Computed values

crystal	symmetry	system	theory	remark	isotropic hyperfine coupling constant of ¹⁷⁷Hf [MHz]	¹⁷⁷Hf dipolar HFC A_dip (A∥ = A_iso + 2A_dip) [MHz]
monoclinic HfO2	-	hafnium-site indium next to a missing oxygen atom, charge -2, spin 1/2, on the O site with 3 Hf at a mean 2.08 Å, about C1 symmetry, nucleus: Hf with 7 O at 2.04 to 2.26 Å, 3.57 Å from the atom with the most spin	PBEsol on HSE06 geometries	hardly checked against measurements for such a metal; the orbital term is left out, and may be large; the isotropic part lacks core polarization	9.31	-0.32
HfZrO4	Pc	F on O's site next to interstitial H, polar orthorhombic phase, Hf and Zr in alternate (001) planes, charge +1, spin 1/2, on the O site with 1 Hf and 2 Zr at a mean 2.11 Å, about C1 symmetry, nucleus: Hf with 7 O at 2.04 to 2.27 Å, 3.22 Å from the atom with the most spin	r2SCAN on HSE06 geometries	hardly checked against measurements for such a metal; this charge is never the stable one; the isotropic part lacks core polarization	-12.7	2.98
HfSiO4	I41/amd, no. 141	missing silicon atom, charge -3, spin 1/2, about Cs symmetry, nucleus: Hf with 8 O at 1.91 to 2.35 Å, 4.5 Å from the atom with the most spin	PBEsol on HSE06 geometries	this charge is never the stable one; the isotropic part lacks core polarization	9.12	1.11